Calculated properties

TiAl3 (space group I4/mmm), interstitial He, most stable site, He next to 1 Ti and 4 Al
functional: r2SCAN meta-GGA
closest He-Ti contact: 1.74 Å
closest He-Al contact: 2.20 Å
distance between the He atom and the closest Ti site of the perfect lattice: 1.65 Å

TiAl (titanium monoaluminide) (space group P4/mmm), He bound to the Al vacancy, He with 5 Ti and 7 Al neighbors, one Ti having left its site to become an antisite on the Al sublattice
functional: r2SCAN meta-GGA
remark: run without spin, though r2SCAN would give the crystal moments
closest He-Ti contact: 2.79 Å
closest He-Al contact: 2.84 Å
distance from He to the nearest ideal Ti lattice site (vacant): 0.01 Å